Compound  Case  Method  Remark  Result
bare Al(111)  Ti atom (in Cl3Ti; bonded to 3 Cl, and to 4 Al of the surface) of the adsorbed product of the step TiCl4 → TiCl3* + Cl*, coverage 0.91 per nm²  PBEsol ΔSCF on r2SCAN+rVV10 geometries  not checked against measurements; the product may have lower forms; less sure for a transition metal in a compound  XPS chemical shift of Ti 2p3/2 vs. Ti bonded to 4 Cl in TiCl4(g) (adsorbate-free surface work function added) -6.17 eV
pristine TiN(100)  surface Ti atom (bonded to 5 N, and to Cl of the adsorbate; level with the adsorbate-free surface's top heavy atom; one of 2 alike) beside intact adsorbed SOCl2, coverage 0.86 per nm²  RPBE ΔSCF on r2SCAN+rVV10 geometries  its lab check passed, but had no case like this; partly dissociated, with a bond stretched by over 18%; at best metastable, as a reacted form is lower  Ti 2p3/2 binding energy shift relative to the substrate peak 0.24 eV